formula & case & functional & remark & energy of the segregated solute minus that of the solute on an interstitial site in bulk W [eV] \\
\hline
C at a Σ = 13 (431)[-111] symmetric tilt GB in body-centred cubic W & most favorable interstitial site, 1 solute per 1.02 nm² of boundary & r2SCAN meta-GGA & this method missed its lab check & -2.33 \\